First-principles data

Langmuir–Hinshelwood reaction between SiH₄* and Cl* giving SiH₃* and HCl* on Si-terminated HfSi(210) (axis convention b < c < a); harmonic transition-state theory on RPBE//rev-vdW-DF2 (remark: the path's real top is probably higher; only an estimate, as no saddle converged; a reactant or product has no intact minimum); log10 of the forward rate constant in s⁻¹ (200 °C, per site at unit coverages) -7.5; log10 of the forward rate constant in s⁻¹ (300 °C, per site at unit coverages) -3.8; log10 of the forward rate constant in s⁻¹ (400 °C, per site at unit coverages) -1.2
ligand-loss step in which adsorbed Al(N(CH₃)₂)(Cp) sheds its N(CH₃)₂ ligand, which stays adsorbed, leaving Al(Cp)*, on the Ni₂Al₃(10-11) surface terminated by Al; harmonic transition-state theory on optB88-vdW//rev-vdW-DF2 (remark: the same calculation in rev-vdW-DF2 missed its lab check on barriers); log10 of the forward rate constant in s⁻¹ (200 °C) 6.2; log10 of the forward rate constant in s⁻¹ (300 °C) 7.7; log10 of the forward rate constant in s⁻¹ (400 °C) 8.8; log10 of the backward rate constant in s⁻¹ (300 °C, per site at unit coverages) 7.1
the reaction N2H4* → 2 NH2* on Mo(321) precovered with 2.4 (Cp) per nm², 1.67 nm² cell; harmonic transition-state theory on RPBE//rev-vdW-DF2 (remark: the layer has a lower arrangement that the search missed); log10 of the forward rate constant in s⁻¹ (200 °C) 9.5; log10 of the forward rate constant in s⁻¹ (300 °C) 10.2; log10 of the forward rate constant in s⁻¹ (400 °C) 10.7
scission of surface-bound CCHCC(O)CH₂CH₂CC into surface-bound CH₂C(O)CCHC and CH₂CC on Ir(100); harmonic transition-state theory on rev-vdW-DF2 (remark: this method missed its lab check on barriers); log10 of the forward rate constant in s⁻¹ (200 °C) -0.3; log10 of the forward rate constant in s⁻¹ (300 °C) 2.2; log10 of the forward rate constant in s⁻¹ (400 °C) 4.1; log10 of the backward rate constant in s⁻¹ (300 °C, per site at unit coverages) 0.1
reaction Rh(CH2CHCHCH2)(Cp)* → Rh(CH2CHCHCH)(Cp)* + H* on Rh(111) precovered with 10.2 O per nm², A = 1.57 nm²; harmonic transition-state theory on rev-vdW-DF2 (remark: this method missed its lab check on clean surfaces' barriers; an adsorbate's ring lies on the surface, and has nearly left its metal; may be too fast, as any rise to the separated fragments isn't counted); log10 of the forward rate constant in s⁻¹ (200 °C) 0.4; log10 of the forward rate constant in s⁻¹ (300 °C) 2.9; log10 of the forward rate constant in s⁻¹ (400 °C) 4.7
the reaction Ru(C6H6)(tmm)* → Ru(CH2C(CH)CH2)(C6H6)* + H* on Ru(0001) precovered with 10.1 H per nm², 1.59 nm² cell, tmm: trimethylenemethane; harmonic transition-state theory on rev-vdW-DF2 (remark: this method missed its lab check on clean surfaces' barriers; the search may have missed a lower arrangement of the layer; may be too fast, as any rise to the separated fragments isn't counted); log10 of the forward rate constant in s⁻¹ (200 °C) 7.8; log10 of the forward rate constant in s⁻¹ (300 °C) 8.7; log10 of the forward rate constant in s⁻¹ (400 °C) 9.3
the reaction SiH3CH3* → CH3* + SiH3* on Co/Si-terminated CoSi(100) precovered with 2.6 acac per nm², 1.56 nm² cell, acac: acetylacetonate; harmonic transition-state theory on rev-vdW-DF2 (remark: this method missed its lab check on clean surfaces' barriers; no saddle, and the path may rise further); log10 of the forward rate constant in s⁻¹ (200 °C) -1.5; log10 of the forward rate constant in s⁻¹ (300 °C) 0.5; log10 of the forward rate constant in s⁻¹ (400 °C) 1.9; log10 of the backward rate constant in s⁻¹ (300 °C, per site at unit coverages) 8.3; log10 of the reaction probability per collision from the gas (300 °C, if the layer doesn't block it) -11.8
SiH₃Cl* → SiH₃* + Cl* on Co-precovered, Si-terminated CoSi₂(111) (5.4 Co/nm²), A = 1.12 nm²; harmonic transition-state theory on rev-vdW-DF2 (remark: this method missed its lab check on clean surfaces' barriers; an adsorbed state may be short-lived; it may split as it lands; the barrier may be too low, as DFT didn't follow the whole path); log10 of the forward rate constant in s⁻¹ (200 °C) 6.2; log10 of the forward rate constant in s⁻¹ (300 °C) 7.3; log10 of the forward rate constant in s⁻¹ (400 °C) 8.1
the reaction C2H2* → 2 CH* on Al/Cu-terminated η2-CuAl(001) (axes b < c < a); harmonic transition-state theory on r2SCAN+rVV10//rev-vdW-DF2 (remark: the same calculation in rev-vdW-DF2 missed its lab check on barriers); log10 of the forward rate constant in s⁻¹ (200 °C) -7.0; log10 of the forward rate constant in s⁻¹ (300 °C) -3.5; log10 of the forward rate constant in s⁻¹ (400 °C) -1.1; log10 of the backward rate constant in s⁻¹ (300 °C, per site at unit coverages) -3.3; log10 of the reaction probability per collision from the gas (300 °C) -2.4
the reaction SiH3N(CH3)2* → SiH2N(CH3)2* + H* on Si-terminated C54-TiSi2(111) precovered with 13.2 F per nm², 1.36 nm² cell; harmonic transition-state theory on RPBE//rev-vdW-DF2 (remark: the surface itself rearranges; the layer rearranges into a lower form than its reference; it may split as it lands; the layer has a lower arrangement that the search missed; the barrier may be too high, as the path starts above the reactants' lowest state; counts from the reactant's rearranged layer; the top may be too high, as its layer is in a higher form than the reactant's; the search may have missed a lower arrangement of the layer; may include a further rebuilding of the surface; the layer is metastable; may be too fast, as any rise to the separated fragments isn't counted); log10 of the forward rate constant in s⁻¹ (200 °C) 2.3; log10 of the forward rate constant in s⁻¹ (300 °C) 4.4; log10 of the forward rate constant in s⁻¹ (400 °C) 5.9
surface reaction Si₃H₈* → SiH₃SiH₂* + SiH₃* over Si-terminated tetragonal MoSi₂(112) pre-covered by 2.4 adsorbed (CH₃)₃CN per square nanometre, A = 1.65 nm²; harmonic transition-state theory on optB88-vdW//rev-vdW-DF2 (remark: the same calculation in rev-vdW-DF2 missed its lab check on clean surfaces' barriers; the barrier may be too high, as the path starts above the reactants' lowest state; the layer rearranges into a higher form than its reference, and a lower one may exist; only an estimate, as no saddle converged); log10 of the forward rate constant in s⁻¹ (200 °C) -4.4; log10 of the forward rate constant in s⁻¹ (300 °C) -1.6; log10 of the forward rate constant in s⁻¹ (400 °C) 0.4; log10 of the backward rate constant in s⁻¹ (300 °C, per site at unit coverages) -4.7; log10 of the reaction probability per collision from the gas (300 °C, if the layer doesn't block it) -13.5
scission of surface-bound CCHCHCC into surface-bound CHCC and CHC on Cu(111); harmonic transition-state theory on optB88-vdW//rev-vdW-DF2 (remark: the same calculation in rev-vdW-DF2 missed its lab check on barriers); log10 of the forward rate constant in s⁻¹ (200 °C) -7.5; log10 of the forward rate constant in s⁻¹ (300 °C) -3.8; log10 of the forward rate constant in s⁻¹ (400 °C) -1.2; log10 of the backward rate constant in s⁻¹ (300 °C, per site at unit coverages) 8.3
reaction Hf(MeCp)2(NH2)* → Hf(MeCp)2(NH)* + H* on Hf/N-terminated HfN(100); harmonic transition-state theory on r2SCAN+rVV10//rev-vdW-DF2 (remark: the same calculation in rev-vdW-DF2 missed its lab check on barriers); log10 of the forward rate constant in s⁻¹ (200 °C) 0.4; log10 of the forward rate constant in s⁻¹ (300 °C) 2.7; log10 of the forward rate constant in s⁻¹ (400 °C) 4.3
reaction Ru(cyclo[CCHCHCHCHCH])(chd)* → Ru(chd)* + cyclo[CCHCHCHCHCH]* on Al/Ru-terminated RuAl(110), chd: 1,3-cyclohexadiene; harmonic transition-state theory on RPBE//rev-vdW-DF2 (remark: an adsorbate's ring lies on the surface, and has nearly left its metal); log10 of the forward rate constant in s⁻¹ (200 °C) 0.2; log10 of the forward rate constant in s⁻¹ (300 °C) 2.4; log10 of the forward rate constant in s⁻¹ (400 °C) 4.0
reaction Ni(tmeda)Cl2* + SiCl3* → Ni(tmeda)Cl* + SiCl4* on Ni/Si-terminated NiSi(010) (axes b < a < c), tmeda: tetramethylethylenediamine; harmonic transition-state theory on RPBE//rev-vdW-DF2 (remark: may include a sideways shift of the top layer, which this method favours); log10 of the forward rate constant in s⁻¹ (200 °C, per site at unit coverages) -5.9; log10 of the forward rate constant in s⁻¹ (300 °C, per site at unit coverages) -2.6; log10 of the forward rate constant in s⁻¹ (400 °C, per site at unit coverages) -0.4; log10 of the backward rate constant in s⁻¹ (300 °C, per site at unit coverages) -2.0
surface reaction SiH₃N(CH₃)₂_ad → SiH₂N(CH₃)₂_ad + H_ad on Si-terminated WSi₂(112) (tetragonal phase) in the presence of 6.4 coadsorbed Br per nm², A = 1.24 nm²; harmonic transition-state theory on optB88-vdW//rev-vdW-DF2 (remark: the same calculation in rev-vdW-DF2 missed its lab check on clean surfaces' barriers; the surface itself rearranges; the layer has a lower arrangement that the search missed; the layer rearranges into a higher form than its reference, and a lower one may exist; DFT didn't follow the whole path; may be too fast, as any rise to the separated fragments isn't counted); log10 of the forward rate constant in s⁻¹ (200 °C) -2.7; log10 of the forward rate constant in s⁻¹ (300 °C) -0.5; log10 of the forward rate constant in s⁻¹ (400 °C) 1.0
reaction Al(N(CH3)2)2Cl* → Al(N(CH3)2)Cl* + N(CH3)2* on Al-terminated D023-ZrAl3(110); harmonic transition-state theory on rev-vdW-DF2 (remark: this method missed its lab check on barriers); log10 of the forward rate constant in s⁻¹ (200 °C) 6.3; log10 of the forward rate constant in s⁻¹ (300 °C) 7.5; log10 of the forward rate constant in s⁻¹ (400 °C) 8.4; log10 of the backward rate constant in s⁻¹ (300 °C, per site at unit coverages) 3.9; log10 of the reaction probability per collision from the gas (300 °C) 0.0
elementary step H₂* + F* → HF* + H* on Mo₅Si₃(110) with Si termination; harmonic transition-state theory on optB88-vdW//rev-vdW-DF2 (remark: the same calculation in rev-vdW-DF2 missed its lab check on barriers; DFT didn't follow the whole path); log10 of the forward rate constant in s⁻¹ (200 °C, per site at unit coverages) 0.9; log10 of the forward rate constant in s⁻¹ (300 °C, per site at unit coverages) 2.5; log10 of the forward rate constant in s⁻¹ (400 °C, per site at unit coverages) 3.7; log10 of the backward rate constant in s⁻¹ (300 °C, per site at unit coverages) 9.6
reaction ZrCp2Cl2* + SiH3* → ZrCp2Cl* + SiH3Cl* on Si-terminated ZrSi2(021) (axes c < a < b); harmonic transition-state theory on r2SCAN+rVV10//rev-vdW-DF2 (remark: the same calculation in rev-vdW-DF2 missed its lab check on barriers; the barrier may be far too high, as the path may not begin at the reactant's lowest pose); log10 of the forward rate constant in s⁻¹ (200 °C, per site at unit coverages) -4.5; log10 of the forward rate constant in s⁻¹ (300 °C, per site at unit coverages) -1.6; log10 of the forward rate constant in s⁻¹ (400 °C, per site at unit coverages) 0.5; log10 of the backward rate constant in s⁻¹ (300 °C, per site at unit coverages) 9.0
the reaction Al(dmap)Cl2* → Al(dmap)Cl* + Cl* on Al-terminated NiAl(100), dmap: 1-dimethylamino-2-propoxide; harmonic transition-state theory on optB88-vdW//rev-vdW-DF2 (remark: the same calculation in rev-vdW-DF2 missed its lab check on barriers); log10 of the forward rate constant in s⁻¹ (200 °C) 12.0; log10 of the forward rate constant in s⁻¹ (300 °C) 12.1; log10 of the forward rate constant in s⁻¹ (400 °C) 12.1; log10 of the backward rate constant in s⁻¹ (300 °C, per site at unit coverages) 10.2; log10 of the reaction probability per collision from the gas (300 °C) 0.0
the reaction Al(CH3)3Cl* → Al(CH3)3* + Cl* on Al-terminated θ-CuAl2(001); harmonic transition-state theory on r2SCAN+rVV10//rev-vdW-DF2 (remark: the same calculation in rev-vdW-DF2 missed its lab check on barriers); log10 of the forward rate constant in s⁻¹ (200 °C) 7.1; log10 of the forward rate constant in s⁻¹ (300 °C) 7.8; log10 of the forward rate constant in s⁻¹ (400 °C) 8.2; log10 of the backward rate constant in s⁻¹ (300 °C, per site at unit coverages) 5.9
bromine transfer to the surface (NbBr₅* → NbBr₄* + Br*) on Si-terminated NbSi₂(10-12) with an initial Si adatom density of 13.7 nm⁻², A = 1.53 nm²; harmonic transition-state theory on r2SCAN+rVV10//rev-vdW-DF2 (remark: the same calculation in rev-vdW-DF2 missed its lab check on clean surfaces' barriers; the surface itself rearranges; the layer has a lower arrangement that the search missed; the barrier may be too high, as the path starts above the reactants' lowest state; may be too fast, as any rise to the separated fragments isn't counted); log10 of the forward rate constant in s⁻¹ (200 °C) 6.0; log10 of the forward rate constant in s⁻¹ (300 °C) 7.3; log10 of the forward rate constant in s⁻¹ (400 °C) 8.1
the reaction AlH2(Cp)* → AlH2* + (Cp)* on Al/Rh-terminated RhAl(110); harmonic transition-state theory on rev-vdW-DF2 (remark: this method missed its lab check on barriers; an adsorbate's ring lies on the surface, and has nearly left its metal); log10 of the forward rate constant in s⁻¹ (200 °C) 9.9; log10 of the forward rate constant in s⁻¹ (300 °C) 10.6; log10 of the forward rate constant in s⁻¹ (400 °C) 11.0
the reaction Ti(N(CH3)2)2Cl2* → Ti(CH3NCH2)(N(CH3)2)Cl2* + H* on Al-terminated γ-TiAl(110) precovered with 7.3 Cl per nm², 1.37 nm² cell; harmonic transition-state theory on r2SCAN+rVV10//rev-vdW-DF2 (remark: the same calculation in rev-vdW-DF2 missed its lab check on clean surfaces' barriers; the surface itself rearranges; the layer rearranges into a lower form than its reference; the layer has a lower arrangement that the search missed; the barrier may be too high, as the path starts above the reactants' lowest state; counts from the reactant's rearranged layer; the top may be too high, as its layer is in a higher form than the reactant's; the search may have missed a lower arrangement of the layer; may include a further rebuilding of the surface; the layer is metastable; the barrier may be too low, as DFT didn't follow the whole path; the slab's lower magnetic state isn't used; may be too fast, as any rise to the separated fragments isn't counted); log10 of the forward rate constant in s⁻¹ (200 °C) 1.7; log10 of the forward rate constant in s⁻¹ (300 °C) 3.0; log10 of the forward rate constant in s⁻¹ (400 °C) 3.9